Simulation summary

formula & space group & theory & remark & highest phonon wavenumber at q = 0 (without LO–TO splitting) [cm-1] \\
\hline
PdSO & R3m & PBE+D3(BJ) & without LO-TO splitting & 448 \\